With DFT-PBEsol, we obtain for RhNi in P4/mmm a volumetric mass density of 11.18 g/cc, an average nearest-neighbor distance of 2.549 Å, a unit-cell edge length a of 2.615 Å, a unit cell dimension c of 3.510 Å and a mean distance between the rhodium site and the 12 closest atoms of 2.571 Å.

Calculations on ordered Mg0.25Zn0.5Cd0.25S0.75Se0.25 in Cm with vdW-DF-C09 yield an E_form of -1.00 eV/atom.

Calculations on MgPb4S5 in R3m with rev-vdW-DF2 yield a directionally averaged hole effective mass (harmonic mean) of 0.973 m_0.

With PBEsol+SOC, we obtain for CrRu2Ga in Fm-3m a density of electronic states g(E) within roughly 0.2 eV on either side of the Fermi level of 0.897 states/eV per atom, a largest local magnetic moment (spin contribution) of 1.401 μ_B and a maximum absolute local orbital moment of 0.016 μ_B.

Calculations on ordered RuAl0.75In2.25 in P1 (+2.4% biaxial strain in the (001) plane, other dimensions held) with TPSSh yield a calculated minimum direct band gap of 0.911 eV.

Calculations on LuCoIrGe2 in I-4m2 with rev-vdW-DF2 yield a density of electronic states g(E) within roughly 0.2 eV on either side of the Fermi level of 0.435 states/eV per atom.

With PET-OMat-S (machine-learned potential), we obtain for ordered Cd0.6Zn0.4Se0.4Te0.6 in R3m an elastic constant C44 of 14.25 GPa, a Voigt-Reuss-Hill Poisson ratio ν_VRH of 0.322, a longitudinal sound velocity vl (polycrystalline) of 3.402 km s⁻¹, a transverse wave speed cT in a polycrystalline solid of 1.745 km s⁻¹ and a Debye temperature from elastic constants of 185.3 K.

With mBEEF, we obtain for YFe2GeSi in I4mm (remark: doubtful: it relaxed to a cell whose proportions differ from the given one's by over 8%) a density of electronic states g(E) within roughly 0.2 eV on either side of the Fermi level of 0.307 states/eV per atom, a spin polarisation in the vicinity of the Fermi level of 7.16 % and a largest local magnetic moment (spin contribution) of 2.617 μ_B.

With PET-OMat-S (machine-learned potential), we obtain for GaAl2AsSb2 in P3m1 an E_form of -0.20 eV/atom.

Calculations on Cd4MgZnSe5Te in Cm with DFT (r2SCAN) yield an average volume per atom of 28.4 Å3/atom.

Calculations on ordered BiSbS1.5Te1.5 in R-3m with PET-MAD-S 1.6+D3(BJ) (machine-learned potential) yield an elastic constant C44 of 18.83 GPa and a Voigt-Reuss-Hill Poisson ratio ν_VRH of 0.265.

Calculations on ordered In0.25Ga0.75Te0.5S0.5 in P3m1 (at 6 GPa) with r2SCAN+D3(BJ) yield a (V − V0)/V0 of -12.38 %.

With DFT-PBEsol, we obtain for CaAl2Ga4 in I4/mmm an E_form of -0.18 eV/atom.

With r2SCAN+D3(BJ), we obtain for CdAlInO4 in Imma an average volume per atom of 12.0 Å3/atom.

With DFT (LDA), we obtain for CaLaAuGa in F-43m an average volume per atom of 23.8 Å3/atom.

With optB86b-vdW, we obtain for TaVCo2Sb2 in P-4m2 an E_form of -0.19 eV/atom.

With hybrid DFT (HSE06), we obtain for ordered Cd0.8Zn0.2Se0.2Te0.8 in I-4m2 (-2.25% biaxial strain in the (001) plane) a calculated band gap of 1.43 eV.

With DFT-PBEsol, we obtain for Sc4TiVNi6 in C2/m an average volume per atom of 14.5 Å3/atom.

Calculations on Sr2SnSe3 in P-3m1 with MACE-MPA-0 (machine-learned potential) yield an average volume per atom of 30.5 Å3/atom.

Calculations on NbWMo4 in Cmm2 with PET-OMAD-S (machine-learned potential) yield an E_form of -0.02 eV/atom.

With RPA@r2SCAN, we obtain for Ir3Ni in P-6m2 an E_form of 0.08 eV/atom.

Calculations on LiHgSeI in R3m with evGW0@r2SCAN yield a calculated minimum direct band gap of 0.955 eV.

Calculations on Mo5As2P3 in P-6m2 with DFT (r2SCAN) yield a volumetric mass density of 7.958 g/cc, an average nearest-neighbor distance of 2.473 Å, a unit-cell edge length a of 3.272 Å, a unit cell dimension c of 16.26 Å and a mean distance between the molybdenum site and the 6 closest atoms of 2.493 Å.

Calculations on Sc2NbZn in P4/mmm (on the lattice of Sc2ZrZn) with DFT (r2SCAN) yield an average nearest-neighbor distance of 3.016 Å and a mean distance between the niobium site and the 12 closest atoms of 3.170 Å.